First-principles data

monoclinic HfO2, fluorine-strontium pair (FO–SrHf), charge 0, spin 1/2, on the O site with 3 Hf at a mean 2.08 Å, about C1 symmetry, nucleus: Sr with 1 F at 2.30 Å and 6 O at 2.31 to 2.47 Å, part of the defect, 2.37 Å from the atom with the most spin by r2SCAN on HSE06 geometries (remark: this charge is never the stable one; the sign means little, as η is near 1) => ⁸⁷Sr quadrupolar coupling constant CQ -70.1 MHz